Calculated properties

Task: estimate the DFT-HSE06 result for InGaSTe (Ima2, no. 46).
Answer: computed E_g 0.9 eV

Q: What does M06 give for InGa3Te2Se2 (Cm, no. 8) (remark: doubtful: the result may owe much to the strain of another method's geometry)?
A: The computed E_g is 1.5 eV.